DFT results

- θ-aluminum oxide, nitrogen-nitrogen pair (N_O–N_O), charge +1, spin 1/2, on the O site with 3 Al at a mean 1.79 Å and the O site with 3 Al at a mean 1.79 Å, about C2h symmetry, nucleus: N with 1 N at 1.39 Å and 3 Al at 1.99 to 2.04 Å, part of the defect and with the most spin, mean of 2 alike: HSE06 (remark: this charge is never the stable one) integrated p spin density inside the atomic PAW sphere 0.268 electrons
- monoclinic HfO2 in P21/c, C on O's site next to Sc on Hf's site, charge 0, spin 1/2, on the O site with 3 Hf at a mean 2.08 Å, about C1 symmetry, nucleus: O with 1 C at 1.39 Å, 1 Sc at 2.11 Å and 2 Hf at 2.23 to 2.73 Å, 1.39 Å from the atom with the most spin: HSE06 integrated p spin density inside the atomic PAW sphere 0.079 electrons